DFT (PBEsol) gives BiGa2Sb (I-42d) (keeping the Al2SbBi lattice) a calculated band gap of 0.00 eV.
DFT (PBEsol) predicts that ScZrRhCu (F-43m) has a volume of 16.8 Å³ per atom.
GFN1-xTB (tight binding) gives AlRh7 (Fm-3m) a lowest optical phonon at the zone centre (negative if imaginary) of 108.6 cm⁻¹.
PET-MAD-S 1.6 (machine-learned potential) gives Au4HfSc (P4/mmm) (remark: without LO-TO splitting) a highest zone-center phonon frequency of 217 cm⁻¹.
DFT (PBEsol) gives AuGaTi (F-43m) (remark: without LO-TO splitting) a highest zone-center phonon frequency of 230 cm⁻¹.
PET-OMAD-S (machine-learned potential) gives Au2Pd2Sn (I4/mmm) a formation energy of -0.29 eV per atom.
SevenNet-l3i5 (machine-learned potential) predicts that AlGaN4Sc2 (P3m1) (remark: without LO-TO splitting) has a highest zone-center phonon frequency of 744 cm⁻¹.
DFT (PBEsol) predicts that BaMgTe2 (Cmcm) has a hole mass (harmonic mean over directions) of 0.421 m_e.
DFT (PBEsol) gives PdRh2V (P4/mmm) a volume of 13.5 Å³ per atom.
HSE06 hybrid DFT gives PbSeSnTe (R3m) a calculated band gap of 0.35 eV.
r2SCAN meta-GGA predicts that HfPtPd2 (P4/mmm) has a lattice constant a of 3.966 Å, a lattice constant c of 4.028 Å, a density of 15.37 g/cm³ and a mean distance to the nearest neighbour of 2.805 Å.
DFT (PBEsol) predicts that In2Rh (Cmc21) has an elastic Debye temperature of 233.6 K.
DFT-LDA predicts that Al2As5Ga2In (Imm2) has a mean electron effective mass of 0.06 electron masses.
OFR2 gives MoP2V (Pmc21) (m/n superlattice, m = 2, n = 2) a density of states within about 0.4 eV of the Fermi level of 0.517 states/eV per atom.
SOGGA gives InGa4AlSb6 (P3m1) (-1.5% uniaxial strain along [11-20]) an energy relative to the unstrained cell of 1.401 meV/atom and a uniaxial stress, positive in tension of -1.069 GPa.
HSE06 hybrid DFT gives AlGaNb2Sb2 (P-4m2) a bulk modulus of 130 GPa.